Computed values

Within r2SCAN+rVV10, the band of the rock of CH2 bonded to C and N (mixed with the rock of CH3 bonded to C; 3 modes per cell) at the reacting site after the step Si-H* + Hf(NEtMe)4 → Si-Hf(NEtMe)3* + HNEtMe on Si(111), with one H on each top Si atom (1.2 nm² cell) (remark: not checked against measurements; this method's intensities are noisy on Si and Ge, and weak ones by twofold or more; the product may have lower forms) is found to have a per-cell infrared absorption intensity for light polarized normal to the surface of 0.2 km/mol. Cu diffusing by the vacancy mechanism in nickel monoaluminide (Pm$\bar{3}$m) (on Ni's site, paired with a vacancy of Ni) was studied in optB86b-vdW on r2SCAN geometries (remark: not checked against measurements; an upper bound; activation energies built on it missed their lab check), where its E$_{m}$ (3D) equals 2.54 eV and its highest saddle-point energy for solute jumps, relative to the most stable solute–vacancy pair equals 1.79 eV. Within r2SCAN+rVV10, EtCOOH adsorbed on bare α-Al2O3(0001) (coverage 0.73 per nm², intact) (remark: at best metastable, as a reacted form is lower in r2SCAN+rVV10) is found to have a shortest interfacial O-Al bond, adsorbate O to substrate Al of 1.87 angstrom, a largest change in carbon-oxygen bond length on adsorption of -0.035 angstrom and a largest change in carbon-carbon bond length on adsorption of 0.022 angstrom. Within HSE06 hybrid DFT, N on O's site in InGaZnO4 (P2/m) (with its cations ordered, on the O site with 3 In + 1 Zn neighbours at a mean 2.12 Å, net spin 1 μB at charge +4 and 2 μB at charge +3, in a metastable form at charge +3) (remark: it has rearranged away from the named sites; one charge is never the lowest (negative U); an unsure charge correction; from an extrapolated curve; such barriers missed their lab check, and real ones can be far lower) is found to have a classical electron-capture energy barrier from the crossing of the configuration-coordinate curves, initial charge +4 of 0.02 eV, an activation barrier for capture of an electron at charge +4, Marcus model of 0.03 eV and a Marcus barrier for hole capture in charge state +3 of 0.63 eV. Within PBEsol on HSE06 geometries, the vacancy–P complex (VC–PSi) in 4H-silicon carbide (4H polytype, charge 0, spin 1/2, on the quasi-cubic site of C and the quasi-cubic site of Si, about Cs symmetry, nucleus: Si with 3 C at 1.89 Å, with the most spin) is found to have a Voronoi atomic spin population ρ of 0.338 electrons. gaseous [Ge(NMe2)2]2 was studied in PBE0-D3(BJ), where its dipole moment equals 0.73 D, its highest occupied molecular orbital eigenvalue, ε$_{HOMO}$ equals -5.59 eV, its calculated HOMO–LUMO gap equals 5.26 eV, its vibrational zero-point energy equals 868.2 kJ mol⁻¹, its molar entropy under standard conditions of pressure, 298 K equals 612 J/(mol K) and its harmonic wavenumber of the strongest infrared band equals 2966 cm^-1. the aqueous cleavage of the Si-O bond of Si(OSi(OH)3)(OH)2-OSi(OH)3 (a cluster model of SiO2) by HF (3 further explicit waters, etchant at 1 mol/L, associative path) was studied in ωB97M-V/C-PCM//B3LYP-D4 (remark: this method missed its lab check), where its maximum Gibbs energy rise from the reactants or any minimum to a later transition state at 25 °C equals 57.5 kJ mol⁻¹ and its log₁₀(k$_{TST}$/s⁻¹) per bond (25 °C, [etchant] = 1 M) equals 2.7. Within scalar-relativistic ωB97M-V, the isolated neutral Na–Cu diatomic system (lowest electronic state found, relative to the separate atoms) (remark: not checked against measurements) is found to have a pair interaction energy at an interatomic distance of 0.45 Å of 854.5 eV, a pair interaction energy at an interatomic distance of 0.5 Å of 625.8 eV, a pair interaction energy at an interatomic distance of 0.6 Å of 357.8 eV, a pair interaction energy at an interatomic distance of 0.7 Å of 217.5 eV, a pair interaction energy at an interatomic distance of 0.8 Å of 134.8 eV and a pair interaction energy at an interatomic distance of 0.9 Å of 81.92 eV. Within B2GP-PLYP-D3(BJ)//ωB97X-D3(BJ), the gas-phase dissociative electron attachment e⁻ + InCl2(NSi2H6) → InCl(NSi2H6)⁻ + Cl (remark: not checked against measurements) is found to have a thermochemical threshold E$_{th}$(0 K) of 0.49 eV. Within PBE0-D3(BJ)/SMD//B3LYP-D4, bond-breaking attack by two HF on the Si–O bond of the low-k SiOCH model cluster Si(CH$_{3}$)(OH)$_{2}$–OSiH$_{3}$ in water (3 further explicit waters, etchant at 1 mol/L, its parts already together, associative path) (remark: this method missed its lab check; the change with temperature is unreliable) is found to have a log10(k$_{Eyring}$/s⁻¹) per bond at 80 °C with 1 mol/L pre-associated etchant of 0.7. a regular Zn-O bond near the interface of amorphous HfO2 on amorphous InGa3Zn2O8 (0.2 Å into the amorphous InGa3Zn2O8 from interface 2, total charge 0, reaction: Zn-O + H2 → Zn-H + H-O) was studied in RPBE (remark: one path at one site in one model; not checked against measurements), where its initial-state energy relative to the isolated neutral site and gas-phase H$_{2}$ equals 2.05 eV, its ΔE$_{TS}$ vs. neutral site + H$_{2}$(g) equals 2.14 eV and its relative energy of the final state (zero: separated neutral site and H$_{2}$ gas molecule) equals 1.38 eV. an isolated pair of neutral Mn and Te atoms (lowest electronic state found, relative to the separate atoms) was studied in scalar-relativistic r2SCAN (remark: not checked against measurements), where its pair interaction energy at an interatomic distance of 0.7 Å equals 637.5 eV, its pair interaction energy at an interatomic distance of 0.8 Å equals 397.0 eV, its pair interaction energy at an interatomic distance of 0.9 Å equals 256.8 eV, its pair interaction energy at an interatomic distance of 1 Å equals 167.2 eV, its pair interaction energy at an interatomic distance of 1.1 Å equals 108.0 eV and its pair interaction energy at an interatomic distance of 1.2 Å equals 70.10 eV.